## fcc Cu Σ13 (431)[-111] symmetric tilt grain boundary containing Al, area per solute atom of 0.98 nm²
r2SCAN results
remark: not checked against measurements
E(solute at its most stable site on either fracture surface) − E(solute on a substitutional site in bulk Cu): -0.15 eV

## S segregated to the coincidence interface between Cu(111) and C-terminated 3C-SiC(-1-1-1), one impurity atom per 0.72 nm², near-coincidence match of 13:9 surface cells, in-plane rotation 13.9°, misfit accommodated by straining SiC -1.4% and -1.4%
r2SCAN results
remark: not checked against measurements; an idealized interface, with no sites tried inside the SiC
fracture-surface segregation energy of a solute in Cu, from a bulk substitutional site to the Cu fracture surface, negative if bound: -2.21 eV

## indium at the coincidence interface joining the (111) face of copper to the tantalum-terminated (0001) face of trigonal Ta$_2$N, one impurity atom per 0.72 nm², near-coincidence match of 13:9 surface cells, in-plane rotation 13.9°, misfit accommodated by straining Ta$_2$N -1.2% and -1.2%
r2SCAN results
remark: not checked against measurements; an idealized interface, with no sites tried inside the Ta2N; the conductor would break within itself first
fracture-surface segregation energy of a solute in Cu, from a bulk substitutional site to the Cu fracture surface, negative if bound: -1.23 eV

## Sn at the Cu(111)/N-terminated wurtzite AlN(000-1) coincidence interface, one impurity atom per 0.72 nm², near-coincidence match of 13:9 surface cells, in-plane rotation 13.9°, misfit accommodated by straining AlN -2.2% and -2.2%
r2SCAN results
remark: not checked against measurements; an idealized interface, with no sites tried inside the AlN; the fracture surfaces are metastable; the conductor would break within itself first; includes a transfer of charge that parted faces wouldn't have
free-surface segregation energy of a substitutional solute in bulk copper, segregated to the AlN fracture surface (negative if bound): -3.82 eV

## Pd segregant at the N-terminated Cu(111)/WC-type TaN(0001) coincidence interface, one impurity atom per 0.66 nm², near-coincidence match of 4:3 surface cells, in-plane rotation 30°, misfit accommodated by straining TaN -0.6% and -0.6%
r2SCAN results
remark: not checked against measurements; an idealized interface, with no sites tried inside the TaN; the fracture surfaces are metastable
fracture-surface segregation energy of a solute in Cu, from a bulk substitutional site to the Cu fracture surface, negative if bound: -0.18 eV

## Al dopant at the coincidence-site-lattice interface between Cu(111) and two stacked graphene sheets, one solute atom per 0.66 nm², matched at 12:13 surface cells, rotated by 16.1°, graphene strained by -1.5% and -1.5%
r²SCAN+rVV10 results
remark: not checked against measurements; an idealized interface, with no sites tried inside the graphene
fracture-surface segregation energy of a solute in Cu, from a bulk substitutional site to the Cu fracture surface, negative if bound: -0.22 eV

## silver at the coincidence-lattice interface of copper (111) with the (0001) face of β-phase Si$_3$N$_4$, one impurity atom per 0.50 nm², near-coincidence match of 9:1 surface cells, in-plane rotation 0°, misfit accommodated by straining Si$_3$N$_4$ -0.3% and -0.3%
r2SCAN results
remark: not checked against measurements; an idealized interface, with no sites tried inside the Si3N4; may not be fully relaxed; the conductor would break within itself first; the fracture surfaces are metastable
fracture-surface segregation energy of a solute in Cu, from a bulk substitutional site to the Cu fracture surface, negative if bound: -0.78 eV

## Cr segregant at the Al-terminated Cu(111)/α-Al$_2$O$_3$(0001) coincidence interface, one impurity atom per 0.72 nm², near-coincidence match of 13:4 surface cells, in-plane rotation 13.9°, misfit accommodated by straining Al$_2$O$_3$ -4.2% and -4.2%
r2SCAN results
remark: not checked against measurements; an idealized interface, with no sites tried inside the Al2O3; the cell's two interfaces act on each other across the thin layer; the fracture surfaces are metastable
fracture-surface segregation energy of a solute in Cu, from a bulk substitutional site to the Cu fracture surface, negative if bound: -0.23 eV

## Ag at the coherent Cu(111)–2 ML h-BN interface, one impurity atom per 0.66 nm², near-coincidence match of 1:1 surface cells, in-plane rotation 0°, misfit accommodated by straining BN 0.7% and 0.7%
r²SCAN+rVV10 results
remark: not checked against measurements; an idealized interface, with no sites tried inside the BN; includes a transfer of charge that parted faces wouldn't have
free-surface segregation energy of a substitutional solute in bulk copper, segregated to the BN fracture surface (negative if bound): 2.29 eV

## Pd dopant at the coincident-lattice interphase boundary between Cu(111) and body-centred cubic Ta(110), area per solute 0.78 nm², surface cell ratio 14:10, relative rotation 10.2°, residual Ta strain 3.1% / -2.7%
r2SCAN results
remark: not checked against measurements; an idealized interface, with no sites tried inside the Ta; the conductor would break within itself first
fracture-surface segregation energy of a solute in Cu, from a bulk substitutional site to the Cu fracture surface, negative if bound: -0.20 eV

## Cl segregant at the Ti-terminated Cu(111)/TiN(111) coincidence interface, one impurity atom per 0.66 nm², near-coincidence match of 4:3 surface cells, in-plane rotation 30°, misfit accommodated by straining TiN -2.4% and -2.4%
r2SCAN results
remark: not checked against measurements; an idealized interface, with no sites tried inside the TiN; the conductor would break within itself first
fracture-surface segregation energy of a solute in Cu, from a bulk substitutional site to the Cu fracture surface, negative if bound: -3.82 eV